The reaction SiH2Cl2(g) → SiH2Cl* + Cl* (dissociative adsorption; SiH2Cl goes to the C atom and Cl to the Si atom) at two bonded surface atoms (bare Si and bare C) on otherwise H-covered 4H-SiC(11-20) (1.07 nm² cell) was studied in r²SCAN+rVV10, where its interatomic distance of the newly created Si-C bond in the reaction product equals 1.93 Å and its interatomic distance of the newly created Cl-Si bond in the reaction product equals 2.09 Å.